{"formula": "interstitially incorporated H close to where an amorphous HfO2 film meets a single layer of WSe2", "case": "ML WSe2, d = 0.3 Å from interface 1, coordinated by 1 O for q = +1 and by 1 Hf for q = -1", "xc": "HSE06+D3(BJ)", "remark": "one site in one model; one charge is only metastable; this method missed its lab check", "+1/0 transition energy above the valence-band top of single-layer WSe2 [eV]": 3.19, "trap depth ε(+1/0) below the monolayer WSe2 CBM [eV]": -1.44, "(+1/0) charge transition level above the VBM of amorphous HfO2 [eV]": 5.55, "trap depth below the conduction band of amorphous HfO2, +1/0 transition [eV]": 0.00, "0/-1 transition energy above the valence-band top of single-layer WSe2 [eV]": -0.01, "trap depth ε(0/-1) below the monolayer WSe2 CBM [eV]": 1.76}